At the r2SCAN+rVV10 level, the band of the symmetric C-H stretch of CH3 bonded to Si (one mode per cell) at the reacting site after the step SiMe3(NMe2) → SiMe3* + NMe2* on bare β-Si3N4(0001) (1.5 nm² cell) (remark: the product may have lower forms) shows a mean length of the stretching bonds of 1.095 Å and a Cartesian force constant between the bond's two atoms (along the bond) of 29.9 eV/Å².
According to r2SCAN+rVV10, the band of the C-H stretch of CH bonded to two C and Pt (the lower in wavenumber of 2 such; one mode per cell) at the reacting site after the step Pt(MeCp)Me3 → Pt(MeCp)Me2* + Me* on Ru(0001) with hcp-site O at one-quarter-monolayer coverage in a (2×2) arrangement (cell area 1.0 nm²) (remark: the product may have lower forms) has a mean length of the stretching bonds of 1.095 Å and a Cartesian force constant between the bond's two atoms (along the bond) of 29.2 eV/Å².
At the DFT-PBEsol level, the band of the O-H stretch of OH bonded to Ru and Si (one mode per cell) at the reacting site after the step O-Ru(C5H5)* + H2O → O-Ru(OH)* + CpH (earlier: RuCp2 binds at O-H and loses Cp as CpH) on hydroxylated α-cristobalite SiO2(101) (single silanols, 4.9 OH/nm²) (cell area 1.6 nm²) (remark: the product may have lower forms) shows a mean length of the stretching bonds of 0.980 Å.
At the r2SCAN+rVV10 level, the band of the symmetric Mo-Si stretch of SiH bonded to three Mo (2 modes per cell) at the reacting site after the step Si2H6 → SiH3* + SiH3* on pristine Mo(110) (cell area 1.1 nm²) (remark: the product may have lower forms) shows a mean length of the stretching bonds of 2.523 Å and a Cartesian force constant between the bond's two atoms (along the bond) of 5.6 eV/Å².
At the rev-vdW-DF2 level, the band of the Ga-O stretch of OH bonded to Ga (the lower in wavenumber of 2 such; one mode per cell) at the reacting site after the step O-H* + AlMe3 → O-AlMe2* + CH4 on amorphous InGaZnO4 with 6.9 OH per nm² (1.2 nm² cell) (remark: one small patch, and a learned potential made the glass; the product may have lower forms) shows a mean length of the stretching bonds of 1.841 Å.
At the r2SCAN+rVV10 level, the band of the Ge-Cl stretch of Cl bonded to Ge (one mode per cell) at the reacting site before the step MoO2Cl* → MoO2* + Cl* (earlier: MoO2Cl2 dissociates at its bond to Cl) on clean Ge(100)-p(2×2) with buckled dimers (cell area 1.3 nm²) shows a mean length of the stretching bonds of 2.191 Å and a Cartesian force constant between the bond's two atoms (along the bond) of 11.3 eV/Å².
At the rev-vdW-DF2 level, the band of the Si-O stretch of O bonded to three Al and Si (mixed with the symmetric Al-O stretch of O bonded to three Al and Si; one mode per cell) at the reacting site after the step SiMe2(NMe2)2 → SiMe2(NMe2)* + NMe2* on bare α-Al2O3(0001) (1.4 nm² cell) (remark: other bonds also changed, which the equation doesn't show; the product may have lower forms) shows a mean length of the stretching bonds of 1.718 Å.
According to rev-vdW-DF2, the band of the Hf-O stretch of O bonded to Hf and Ta (mixed with the antisymmetric Hf-O stretch of O bonded to three Hf and Ta; one mode per cell) at the reacting site after the step O-H* + TaCl5 → O-TaCl4* + HCl on hydroxylated monoclinic HfO2(-111) with terminal and bridging OH densities of 2.3 and 2.3 nm⁻² respectively (cell area 1.3 nm²) (remark: the product may have lower forms) has a mean length of the stretching bonds of 2.120 Å.
According to r2SCAN+rVV10, the band of the Ge-H stretch of GeH bonded to Ge and two Si (one mode per cell) at the reacting site after the step O-H* + SiMe3(NMe2) → O-SiMe3* + HNMe2 on Si0.5Ge0.5(100), with OH on each dimer's Si and H on its Ge, on alternate sides of the row (1.2 nm² cell) (remark: one random arrangement of the alloy; the product may have lower forms) has a mean length of the stretching bonds of 1.542 Å and a Cartesian force constant between the bond's two atoms (along the bond) of 14.8 eV/Å².
According to r2SCAN+rVV10, the band of the Se-H stretch of weakly hydrogen-bonded SeH bonded to Si (one mode per cell) at the reacting site after the step H2Se(g) → SeH* + H* (at the two atoms of one dimer (bare Si and bare Si)) on (2×1) Si(001) with Cl termination everywhere else (cell area 2.4 nm²) (remark: the product may have lower forms) has a mean length of the stretching bonds of 1.473 Å, a Cartesian force constant between the bond's two atoms (along the bond) of 20.6 eV/Å² and a hydrogen-bond length from H to Cl of 2.65 Å.
At the DFT-PBEsol level, the band of the symmetric Hf-N stretch of NH2 bonded to Hf (one mode per cell) at the reacting site after the step N-H* + N-Hf(NH2)3* → (N)2Hf(NH2)2* + NH3 (earlier: HfCl4 binds at N-H and loses Cl as HCl, then NH3 replaces the grafted group's Cl with NH2, releasing HCl (three times)) on saturated AlN(10-10) with one Al–NH2 bond per topmost Al and one N–H bond per topmost N (cell area 0.9 nm²) (remark: the product may have lower forms) shows a mean length of the stretching bonds of 2.068 Å.
According to r2SCAN+rVV10, the band of the symmetric C-H stretch of CH3 bonded to C (one mode per cell) at the reacting site after the step EtSH → SEt* + H* (EtSH dissociates at a bond to H) on pristine W(110) (cell area 1.1 nm²) (remark: the product may have lower forms) has a mean length of the stretching bonds of 1.093 Å and a Cartesian force constant between the bond's two atoms (along the bond) of 29.9 eV/Å².
At the rev-vdW-DF2 level, the band of the O-H stretch of hydrogen-bonded OH bonded to Hf and Zn (one mode per cell) at the reacting site after the step O-H* + HfCl4 → O-HfCl3* + HCl on hydroxylated (0001) face of wurtzite-phase ZnO with bridging OH at an areal density of 5.6 nm⁻² (cell area 1.1 nm²) (remark: the slab has an unscreened polarization field; the product may have lower forms) shows a mean length of the stretching bonds of 1.081 Å.
According to DFT-PBEsol, the band of the Mo-O stretch of O bonded to Mo and Zr (the lower in wavenumber of 2 such; one mode per cell) at the reacting site after the step MoO2Cl2 → MoO2Cl* + Cl* on clean (-111) facet of m-ZrO2 (cell area 1.3 nm²) (remark: the product may have lower forms) has a mean length of the stretching bonds of 1.764 Å.
At the r2SCAN+rVV10 level, the band of the Mo-Cl stretch of Cl bonded to Mo (one mode per cell) at the reacting site after the step MoO2Cl2 → MoOCl2* + O* on pristine Ir(111) (cell area 1.0 nm²) (remark: the product may have lower forms) shows a mean length of the stretching bonds of 2.259 Å and a Cartesian force constant between the bond's two atoms (along the bond) of 14.2 eV/Å².
According to DFT-PBEsol, the band of the antisymmetric N-H stretch of weakly hydrogen-bonded NH2 bonded to Ga and Hf (one mode per cell) at the reacting site after the step N-H* + HfCl4 → N-HfCl3* + HCl on saturated GaN(10-10) with one Ga–NH2 bond per topmost Ga and one N–H bond per topmost N (cell area 1.0 nm²) (remark: the product may have lower forms) has a mean length of the stretching bonds of 1.031 Å.
According to r2SCAN+rVV10, the band of the symmetric N-C stretch of CH3 bonded to N (one mode per cell) at the reacting site after the step SiMe3(NMe2) → SiMe3* + NMe2* on pristine Cu(111) (cell area 0.9 nm²) (remark: the product may have lower forms) has a mean length of the stretching bonds of 1.465 Å and a Cartesian force constant between the bond's two atoms (along the bond) of 18.3 eV/Å².
At the r2SCAN+rVV10 level, the band of the O-H stretch of weakly hydrogen-bonded OH bonded to Hf and two La (one mode per cell) at the reacting site after the step O-HfCl3* + H2O → O-HfCl2(OH)* + HCl (earlier: HfCl4 binds at O-H and loses Cl as HCl) on hydroxylated hexagonal La2O3(0001), with 10.0 OH per nm² (1.2 nm² cell) (remark: one of several forms of this termination; the product may have lower forms) shows a mean length of the stretching bonds of 0.968 Å, a Cartesian force constant between the bond's two atoms (along the bond) of 46.8 eV/Å² and a hydrogen-bond length from H to Cl of 2.67 Å.